First-principles data

When Cd2OS in P3m1 (at 1.5 GPa) is calculated with DFT-r2SCAN (remark: without LO-TO splitting), the top zone-centre optical mode is 429 cm-1.

When MgY4Se7 in Cm, No. 8 is calculated with DFT-r2SCAN (remark: doubtful: this method may have relaxed the cell to another structure than the given one; without LO-TO splitting), the top zone-centre optical mode is 244 cm-1.